Sr2IrCd (No. 8) | DFT-PBEsol | mean atomic volume 34.1 Å³ per atom
MgYFe4 (No. 216) | DFT-r2SCAN | mean atomic volume 15.7 Å³ per atom